Simulation summary

rock-salt ThP was studied in r²SCAN, where its superconducting gap equals 0.020 meV, its London penetration depth equals 41 nm, its coherence length equals 5200 nm, its Sommerfeld coefficient with phonon enhancement equals 4.4 mJ/(K² mol of formula units), its states of both spins at Fermi level equals 0.68 per eV per atom and its plasma energy equals 5.7 eV.

RbH<sub>3</sub>P<sub>2</sub>O<sub>6</sub> [P-1] (at 300 K) was studied in r²SCAN, where its frequency below which heat is carried (50%) equals 42 cm-1 and its frequency below which heat is carried (90%) equals 400 cm-1.